Ru(0001) with one hcp-bound O atom per four top-layer Ru atoms (2×2 periodicity), surface Ru atom (bonded to 9 Ru, and to Si of the adsorbate; 1.2 Å below the adsorbate-free surface's top heavy atom) beside reacted SiBr4 (split into Br2Si (on O and Ru) and 2 × Br (on Ru)), coverage 0.99 per nm² by r²SCAN on r²SCAN+rVV10 geometries (remark: other products may be lower) => net Bader charge of the ruthenium atom in the ground state -0.23 e, Bader charge of Ru with the core hole (hole charge included) -0.53 e
pristine RuAl (110) facet, surface Ru atom (bonded to 6 Al and 4 Ru, and to Cl of the adsorbate; level with the adsorbate-free surface's top heavy atom; one of 2 alike) beside reacted HfCl4 (split into Cl3Hf (on Al and Ru) and Cl (on Al and Ru)), coverage 1.00 per nm² by r²SCAN on r²SCAN+rVV10 geometries (remark: other products may be lower) => net Bader charge of the ruthenium atom in the ground state -1.55 e, Bader charge of Ru with the core hole (hole charge included) -1.42 e